Calculated properties

With optB88-vdW//rev-vdW-DF2, we obtain for Si2H6* → SiH3SiH2* + H* on Ni/Si-terminated NiSi(111) with 1.9 EtCp/nm² preadsorbed (A = 1.54 nm²) (remark: the same calculation in rev-vdW-DF2 missed its lab check on clean surfaces' barriers; it binds differently on the clean surface; the clean surface's cell may differ in width; the clean surface's value is doubtful) a change in apparent activation energy relative to the clean surface, both measured from the gas phase of 0.00 eV.
With optB88-vdW//rev-vdW-DF2, we obtain for the elementary step Si3H8* → SiH3SiH2* + SiH3* on the Si-terminated tetragonal MoSi2(112) slab bearing 2.4 (CH3)3CN species per nm² (A = 1.65 nm²) (remark: the same calculation in rev-vdW-DF2 missed its lab check on clean surfaces' barriers; the barrier may be too high, as the path starts above the reactants' lowest state; the layer rearranges into a higher form than its reference, and a lower one may exist; only an estimate, as no saddle converged; the clean surface's cell may differ in width) a change in apparent activation energy relative to the clean surface, both measured from the gas phase of 1.05 eV.
With optB88-vdW//rev-vdW-DF2, we obtain for the reaction Ru(CH2CHCH2)2(cod)* → Ru(CH2CHCH2)2* + cod* on Ru(0001) precovered with 7.5 NH per nm² (1.59 nm² cell, cod: 1,5-cyclooctadiene) (remark: the same calculation in rev-vdW-DF2 missed its lab check on clean surfaces' barriers; the layer has a lower arrangement that the search missed; it binds differently on the clean surface; the clean surface's value is doubtful) a change in apparent activation energy relative to the clean surface, both measured from the gas phase of 1.09 eV.
With rev-vdW-DF2, we obtain for H2* → 2 H* on Si-terminated CoSi2(111) with 9.9 Cl atoms per nm² preadsorbed (A = 1.12 nm²) (remark: this method missed its lab check on clean surfaces' barriers; the layer has a lower arrangement that the search missed; the barrier may be too high, as the path starts above the reactants' lowest state; the surface itself rearranges; counts from the reactant's rearranged layer; the top may be too high, as its layer is in a higher form than the reactant's; may include a further rebuilding of the surface; DFT didn't follow the whole path; the clean surface's value is doubtful) a change in apparent activation energy relative to the clean surface, both measured from the gas phase of 0.97 eV.
With rev-vdW-DF2, we obtain for CH3CH2OH* decomposition to CH3CH2O* + H* over Mo(110) in the presence of coadsorbed ethylcyclopentadienyl (EtCp) at 2.3 nm⁻² (A = 1.75 nm²) (remark: this method missed its lab check on clean surfaces' barriers; it binds differently on the clean surface; the clean surface's cell may differ in width) a change in apparent activation energy relative to the clean surface, both measured from the gas phase of 0.37 eV.
With r2SCAN+rVV10//rev-vdW-DF2, we obtain for the reaction Rh(C2H4)2(Cp)* → Rh(cyclo[CCHCHCHCH])(C2H4)2* + H* on Rh(211) precovered with 7.9 O per nm² (1.78 nm² cell) (remark: the same calculation in rev-vdW-DF2 missed its lab check on clean surfaces' barriers; the barrier may be too high, as the path starts above the reactants' lowest state; the clean surface was searched harder than the layer; the slab's lower magnetic state isn't used; the clean surface's value is doubtful) a change in apparent activation energy relative to the clean surface, both measured from the gas phase of 2.41 eV.
Calculations on the reaction H2O* + O* → 2 OH* on Si-terminated Mo3Si(110) precovered with 11.8 O per nm² (A = 1.35 nm²) with RPBE//rev-vdW-DF2 (remark: the layer has a lower arrangement that the search missed; the surface itself rearranges; the layer rearranges into a higher form than its reference, and a lower one may exist; the top lies below the separated reactants or products) yield a change in apparent activation energy relative to the clean surface, both measured from the gas phase of -0.04 eV.
With RPBE//rev-vdW-DF2, we obtain for the reaction Ir(MeCp)(chd)* + O* → Ir(cyclo[C(CH2)CHCHCHCH])(chd)* + OH* on Ir(211) precovered with 7.7 O per nm² (1.82 nm² cell, chd: 1,3-cyclohexadiene) (remark: the barrier may be too low, as DFT didn't follow the whole path; it binds differently on the clean surface; the clean surface's cell may differ in width) a change in apparent activation energy relative to the clean surface, both measured from the gas phase of 2.86 eV.
With r2SCAN+rVV10//rev-vdW-DF2, we obtain for the reaction Ni(CH2CHCH2)(Cp)* → Ni(CH2CHCH2)* + (Cp)* on Al/Ni-terminated NiAl(110) precovered with 3.0 (Cp) per nm² (A = 1.64 nm²) (remark: the same calculation in rev-vdW-DF2 missed its lab check on clean surfaces' barriers; the barrier may be too high, as the path starts above the reactants' lowest state; DFT didn't follow the whole path; the clean surface's cell may differ in width; the clean surface's value is doubtful) a change in apparent activation energy relative to the clean surface, both measured from the gas phase of 0.82 eV.